Computed values

F_O in amorphous In-Zn oxide (In:Zn = 5:1) was studied in HSE06 (remark: a learned potential made the glass; not checked against measurements; a lower hop is often missed; one hop doesn't show how mobile it is; the sites that gave a value needn't be typical), where its standard deviation over sites of the lowest single-hop barrier (charge +1, F moves to another place) equals 0.52 eV. Cl on O's site in amorphous In-Ga-Zn oxide (In:Ga:Zn = 4:2:3) was studied in HSE06 (relaxed in HSE06) (remark: a learned potential made the glass; not checked against measurements; a lower hop is often missed; one hop doesn't show how mobile it is), where its standard deviation over sites of the lowest single-hop barrier (charge +1, Cl moves to another place) equals 0.51 eV. Within HISS, oxygen vacancy in 3:1:2 amorphous In-Mg-Zn oxide (In:Mg:Zn cation ratio) (remark: a learned potential made the glass; not checked against measurements) is found to have a standard deviation over sites of the lowest single-hop barrier (charge +2, the vacancy moves) of 0.38 eV. Within DD-PBE0, a-In-Ga-Mg-O (In:Ga:Mg = 1:1:1) containing an H_i defect (remark: a learned potential made the glass; not checked against measurements; only 9 of 18 sites gave a value; a larger cell would probably lower r2SCAN's barrier at some sites) is found to have a standard deviation over sites of the lowest single-hop barrier (charge -1, from H on metal to a hydroxyl) of 0.58 eV. Within HISS, hydrogen interstitial (H_i) in amorphous In-Y oxide with In:Y = 5:1 (remark: a learned potential made the glass; not checked against measurements) is found to have a standard deviation over sites of the lowest single-hop barrier (charge +1, the proton moves to another O) of 0.28 eV. a single H trapped at an O vacancy in amorphous In–Ti–O with an In:Ti cation ratio of 5:1 was studied in DD-PBE0 (remark: a learned potential made the glass; not checked against measurements; in r2SCAN it would probably ionise first at some sites), where its standard deviation over sites of the lowest single-hop barrier (charge +1, from H on metal to a hydroxyl) equals 0.46 eV and its standard deviation over sites of the lowest single-hop barrier (charge +1, H moves among the metals) equals 0.70 eV. Within HISS, H_i in a-InGaSnZnO (In:Ga:Sn:Zn = 2:1:1:2) (remark: a learned potential made the glass; not checked against measurements) is found to have a standard deviation over sites of the lowest single-hop barrier (charge +1, the proton moves to another O) of 0.30 eV. oxygen interstitial (O_i) in amorphous Ga-Zn oxide with Ga:Zn = 1:1 was studied in HISS (remark: a learned potential made the glass; not checked against measurements; it may sooner change its charge at most sites; a lower hop is often missed), where its standard deviation over sites of the lowest single-hop barrier (charge 0, the O-O bond passes to another pair of O) equals 0.23 eV. F on O's site in amorphous In-Ga-Zn oxide (In:Ga:Zn = 1:1:4) was studied in DD-PBE0 (remark: a learned potential made the glass; not checked against measurements; a lower hop is often missed; one hop doesn't show how mobile it is), where its standard deviation over sites of the lowest single-hop barrier (charge +1, F moves to another place) equals 0.66 eV. Within HSE06, oxygen interstitial (O_i) in amorphous In-Zn oxide with In:Zn = 1:3 (remark: a learned potential made the glass; not checked against measurements; it may sooner change its charge at most sites; a lower hop is often missed) is found to have a standard deviation over sites of the lowest single-hop barrier (charge 0, the O-O bond passes to another pair of O) of 0.25 eV. interstitial H in amorphous Al-Sn-Zn oxide (Al:Sn:Zn = 1:2:4) was studied in HSE06 (remark: a learned potential made the glass; not checked against measurements; in r2SCAN it would probably ionise first at some sites), where its standard deviation over sites of the lowest single-hop barrier (charge -1, H moves among the metals) equals 0.42 eV. Within r²SCAN, a single H trapped at an O vacancy in amorphous In–Mg–O with an In:Mg cation ratio of 5:1 (remark: a learned potential made the glass; not checked against measurements; in r2SCAN it would probably ionise first at some sites) is found to have a standard deviation over sites of the lowest single-hop barrier (charge +1, H moves among the metals) of 0.59 eV.